Computed values

the gas-phase dissociative ionization e⁻ + MoBr2(CO)4 → MoBr2(CO)3⁺ + CO + 2 e⁻ by B2GP-PLYP-D3(BJ)//ωB97X-D3(BJ) (remark: not checked against measurements) -> thermochemical threshold energy at 0 K 9.19 eV
cleavage of CH3CH(O)CH2N(CH2)CH2* into CH3CH(O)CH2NCH2* and CH2* on δ-Ni2Si(100) terminated by Ni (axis convention b < a < c) by optB88-vdW//rev-vdW-DF2 (remark: the same calculation in rev-vdW-DF2 missed its lab check) -> activation barrier from the adsorbed reactant 1.34 eV